First-principles data

Within DFT (LDA), Ca2Tl3Al (Cm) is found to have an electronic density of states near the Fermi level (within about 0.2 eV) of 0.426 states/eV per atom.

HfRu2Ge (Fm-3m) was studied in DFT (LDA), where its electronic density of states near the Fermi level (within about 0.2 eV) equals 0.092 states/eV per atom.

LiNi (R-3m) (on the lattice of MgNi) was studied in DFT-r2SCAN, where its electronic density of states near the Fermi level (within about 0.2 eV) equals 0.479 states/eV per atom, its spin polarization near E_F equals -42.59 %, its largest local magnetic moment (spin contribution) equals 0.657 μB, its polarization-averaged intraband plasma energy equals 4.932 eV, its in-plane Drude plasma frequency equals 5.637 eV and its c-axis Drude plasma frequency equals 3.072 eV.

Within r2SCAN+rVV10, Ca2PdNiZn (Imm2) (at 5 GPa) is found to have an electronic density of states near the Fermi level (within about 0.2 eV) of 0.437 states/eV per atom.

tetragonal CaRuCoAs2 (I-4m2, tetragonal) was studied in BEEF-vdW, where its electronic density of states near the Fermi level (within about 0.2 eV) equals 0.436 states/eV per atom.

cubic Laves phase YbCo2 was studied in DFT-r2SCAN, where its electronic density of states near the Fermi level (within about 0.2 eV) equals 1.422 states/eV per atom, its spin polarization near E_F equals -81.09 % and its largest local magnetic moment (spin contribution) equals 1.726 μB.

tetragonal Hf2Ge (I4/mcm, tetragonal) ((001) in-plane biaxial strain of -2%) was studied in HISS, where its electronic density of states near the Fermi level (within about 0.2 eV) equals 0.329 states/eV per atom and its mean in-plane stress σ_∥ (positive = tensile) equals -5.875 GPa.

tetragonal TaNb2Mo5 (I4/mmm, tetragonal) ((001) in-plane biaxial strain of -0.5%) was studied in DFT-HSE06, where its electronic density of states near the Fermi level (within about 0.2 eV) equals 0.449 states/eV per atom, its strain-induced change in total energy equals 1.315 meV/atom and its mean in-plane stress σ_∥ (positive = tensile) equals -2.656 GPa.

Within MS0, CaZrP2 (R-3m) is found to have an electronic density of states near the Fermi level (within about 0.2 eV) of 0.102 states/eV per atom.

orthorhombic TiZrGe (Pmm2, orthorhombic) was studied in HISS, where its electronic density of states near the Fermi level (within about 0.2 eV) equals 0.545 states/eV per atom.

rhombohedral Sr2CuZn (R3m, rhombohedral) was studied in DFT-PBEsol, where its electronic density of states near the Fermi level (within about 0.2 eV) equals 0.653 states/eV per atom and its avg. Fermi velocity v_F equals 5.052 10⁵ m/s.

rhombohedral Sc5N4 (R-3m, rhombohedral) was studied in DFT-r2SCAN, where its electronic density of states near the Fermi level (within about 0.2 eV) equals 0.324 states/eV per atom.